We ran RPBE//rev-vdW-DF2 on the reaction CHC(O)CC(O)O* + O* → CC(O)CC(O)O* + OH* on Ir(100) (remark: a lower minimum lies just before the saddle) and found that its activation barrier from reactants adsorbed at infinite separation is 0.78 eV.
When cyclo[CCHCH$_{2}$CHCHCHCHCH]* + O* → cyclo[CCCH$_{2}$CHCHCHCHCH]* + OH* on Rh(100) is calculated with RPBE//rev-vdW-DF2, the activation barrier from reactants adsorbed at infinite separation is 1.08 eV.
When the reaction MoCp2Cl2* + Zn* → MoCp2Cl* + ZnCl* on Mo(110) precovered with 14.3 Zn per nm² (A = 1.75 nm²) is calculated with rev-vdW-DF2 (remark: this method missed its lab check on clean surfaces' barriers; the path may rise further; only an estimate, as no saddle converged), the activation barrier from reactants adsorbed at infinite separation is 0.21 eV.